We ran WC on Ni3Cu3Sn2 in Pmmm (remark: doubtful: it includes the strain energy of another functional's geometry) and found that its formation energy from the elements is -0.04 eV per atom.
We ran DFT (PBEsol) on InGa6As7 in R3m, #160 and found that its formation energy from the elements is -0.28 eV per atom.
We ran rev-vdW-DF2 on InSbTe3 in Cmc2_1, #36 (remark: doubtful: the gap is so narrow that the bands may be crossed or inverted) and found that its calculated band-gap energy is 0.02 eV.
When ZrAuIn in P-42m, #111 is calculated with SCAN (remark: doubtful: it includes the strain energy of another functional's geometry), the energy relative to the ordered F-43m structure is 266.7 meV atom⁻¹.
We ran r2SCAN meta-GGA on MoCo4Pt in F-43m, #216 (remark: doubtful) and found that its total magnetic moment per atom is 1.05 μ_B/atom.
We ran DFT-LDA on Mg2Hg3SSe4 in R3m and found that its atomic volume is 26.9 Å^3/atom.
We ran MACE-MPA-0 (machine-learned potential) on ordered NaIn0.5Ga0.5Te2 in Amm2, #38 and found that its formation energy from the elements is -0.57 eV per atom.
When BeCdGeO4 in I-4, #82 is calculated with PBEsol+D3(BJ), the hole eff. mass (directional harmonic avg.) is 2.001 m_0.
We ran DFT (PBEsol) on FeCdIn5 in Ama2, #40 and found that its atomic volume is 21.6 Å^3/atom.
When AgGaS2 in P3m1 (-3% uniaxial strain along [11-20]) is calculated with HSE06 hybrid DFT, the lattice parameter a is 3.761 Å, the cell length c is 6.810 Å, the ρ is 5.098 g/cm3, the average nearest-neighbour interatomic distance is 2.397 Å, the minimum first-shell coordination distance d_min of Ag is 2.445 Å and the longest Ag bond length in the first coordination shell is 2.759 Å. In the lab, unstrained AgGaS2 (chalcopyrite, I-42d) shows a density of 4.72 g/cm³ (X-ray).
We ran HSE06 hybrid DFT on MgAuSn2 in Cmcm, #63 and found that its calculated band-gap energy is 0.00 eV.
We ran DFT (PBEsol) on WN in P63/mmc and found that its DOS within ~0.2 eV of EF is 0.503 states/eV per atom.
We ran DFT (PBEsol) on SrPd2GaAl in I-4m2, #119 and found that its atomic volume is 19.7 Å^3/atom.
When RhFeP2 in P21/m is calculated with PET-OMat-S (machine-learned potential), the formation energy from the elements is -0.64 eV per atom.
We ran DFT-LDA on SrZn5 in F-43m, #216 and found that its DOS within ~0.2 eV of EF is 0.378 states/eV per atom.
We ran PET-OMat-S (machine-learned potential) on NbPt3 in Pm-3m, #221 (at the lattice parameters of NbIr3) and found that its longitudinal wave velocity of the polycrystalline aggregate is 4.814 km/s, its vt (polycrystal) is 2.260 km/s and its Debye temperature from elastic constants is 306.0 K.
We ran PET-OMat-S (machine-learned potential) on Cu3FeSe2S2 in Cmm2 and found that its formation energy from the elements is -0.24 eV per atom.
When Ta2N in P-31m is calculated with PET-MAD-S 1.6 (machine-learned potential), the atomic volume is 13.3 Å^3/atom.
We ran PBEsol+SOC on plutonium diselenide (PuSe2) in P4/nmm, #129 (under biaxial strain of +1.5% in the (001) plane, other dimensions fixed) and found that its total magnetic moment per atom is 1.53 μ_B/atom.
When cobaltous oxide (CoO) in F-43m, #216 (up-up-down-down antiferromagnetic order) is calculated with HSE06 hybrid DFT, the largest single-site spin moment (m_max) is 2.340 Bohr magnetons. As measured, CoO (NaCl type) has an ordered moment of 3.8 μB (for Co, low temperature, type 2 structure, moment 11.5 deg from [001], neutron diffraction).
When Ba3Sr3Pb2SbGe3 in C2, #5 (biaxially strained by -1% in the (010) plane) is calculated with WC, the DOS within ~0.4 eV of EF is 0.508 states/eV per atom.
We ran MS1 on PdGa in Pm-3m, #221 and found that its DOS within ~0.2 eV of EF is 0.333 states/eV per atom and its ⟨vF⟩ is 8.916 10⁵ m/s.
When Mn2FeCoC4 in I-4 (-3.6% uniaxial strain along [001]) is calculated with HSE06 hybrid DFT, the DOS within ~0.2 eV of EF is 0.243 states/eV per atom, the spin polarization near EF is 16.11 % and the largest single-site spin moment (m_max) is 2.831 Bohr magnetons.
We ran rev-vdW-DF2 on VPt4SSe9 in P3m1, #156 and found that its atomic volume is 20.5 Å^3/atom.